Calculated properties

- CH3CCH adsorbed on the Si-terminated Mo5Si3(110) surface: detailed balance with unit sticking on RPBE//rev-vdW-DF2 (remark: the same calculation in rev-vdW-DF2 missed its lab check on binding energies) log10(k_des/s⁻¹) at 200 °C -0.4, log10(k_des/s⁻¹) at 300 °C 2.7, log10(k_des/s⁻¹) at 400 °C 5.0
- one Pb atom on a free-standing trigonal-prismatic (1H) WS2 monolayer missing one S atom from its upper face: RPBE on r2SCAN+rVV10 geometries (remark: not checked against measurements; assumes that the spin changes freely) energy barrier for penetration through the sheet from above, measured from the landing site 8.64 eV, penetration barrier from below, relative to the landing site 7.10 eV